A full inhibitor layer of butyl(dimethylamino)dimethylsilane (bound by SiMe2(nBu)(NMe2) → SiC8H20N* + ½ H2) on bare TiN(100) (1.78 nm² cell, 1.7 molecules per nm²) was studied in rev-vdW-DF2//r²SCAN+rVV10 (remark: r2SCAN+rVV10 missed its lab check on layers' densities and losses; this layer may not form), where its average ΔE of reaction per molecule equals -0.88 eV and its ΔE_rxn for re-adsorbing the most weakly bound molecule equals -0.72 eV.

The band of the scissor of SiH2 bonded to I and O (one mode per cell) at the reacting site after the step O-H* + SiH2I2 → O-SiH2I* + HI on a-SiO2 surface at a coverage of 4.1 OH/nm² (cell covering 1.5 square nanometres) was studied in GGA-PBEsol (remark: not checked against measurements; one small patch, and a learned potential made the glass; the product may have lower forms), where its infrared intensity per cell for polarization perpendicular to the surface equals 22 km/mol.

Within r²SCAN-D4//ωB97X-D3(BJ), electron-impact ion-pair formation from gas-phase H2NCH2CH2NH2 giving rearranged NH2CH2CH2NH⁺ and H⁻ (parent molecule: ethylenediamine) (remark: not checked against measurements) is found to have a 0 K thermochemical threshold energy of 8.47 eV.

Within HSE06 on r²SCAN+rVV10 geometries, Ca-doped polar orthorhombic HfO2 (Pca2₁) with Ca on 3.12% of cation sites and charge-compensating vacancies on 1.56% of O sites ((111) film, -1% biaxial strain, Hf31CaO63 SQS cell, homogeneous polarization switching via the tetragonal phase) is found to have a calculated VBM–CBM gap (at the transition state) of 5.59 eV.

O vacancy decorated with 2 H atoms near the (001) interface of monoclinic HfO2 on amorphous SiO2 (d = 1.5 Å from interface 1 into m-HfO2) was studied in HSE06 (remark: one site in one model; not checked against measurements), where its energy required to remove 2 H as free atoms, with the charge staying at +2 equals 6.12 eV, its energy required to remove 2 H as free atoms, with the charge staying at +1 equals 4.83 eV, its energy required to remove 2 H as free atoms, with the charge staying at 0 equals 5.97 eV, its energy required to remove 2 H as free atoms, with the charge staying at -1 equals 6.26 eV, its energy required to remove 2 H as free atoms, with the charge staying at -2 equals 6.66 eV and its binding energy (positive if bound) relative to 2 free H atoms (Fermi level at mid-gap of monoclinic HfO2) equals 6.12 eV.

The reaction Si2H6(g) → SiH3* + SiH3* (dissociative adsorption; SiH3 goes to the P atom and SiH3 to the In atom) at the two atoms of one dimer (bare In and bare P) on InP (001) (clean, 2x4 mixed-dimer reconstruction) (cell cross-section 2.77 nm² parallel to the surface) was studied in RPBE//r²SCAN+rVV10 (remark: r2SCAN+rVV10 missed its lab check on barriers), where its forward reaction barrier from the adsorbed state equals 1.04 eV, its ΔE‡ measured from the infinitely separated reactants equals 1.19 eV, its reverse barrier equals 0.71 eV and its energetic span δE, max(Ej − Ei) with state j after state i equals 1.19 eV.

An N atom (bonded to 2 C and Si) of gaseous (dimethylamino)silane (SiH3(NMe2)) (isolated molecule) was studied in r²SCAN ΔSCF on r²SCAN+rVV10 geometries, where its binding energy Eb of the nitrogen 1s level with respect to the vacuum level on a scale anchored to one measured peak equals 404.34 eV, its EB(N 1s) − EB(N 1s of N bonded to 3 H in gas-phase NH3) equals -1.18 eV, its N 1s initial-state shift vs. N bound to 3 H in NH3(g) equals 0.30 eV and its core-hole screening part of the N 1s CLS relative to N coordinated to 3 H in an isolated NH3 molecule equals -1.48 eV.

Within r²SCAN+rVV10, a surface Mg atom (bonded to 5 O; 2.2 Å below the adsorbate-free surface's top heavy atom) beside intact adsorbed ZrCp(NMe2)3 on pristine MgO(100) (areal coverage of 0.71 per square nanometer) (remark: a bond of the surface opens) is found to have a min. Mg-O bond distance of 2.05 Å and a maximum bond distance r_max(Mg–O) of 2.08 Å.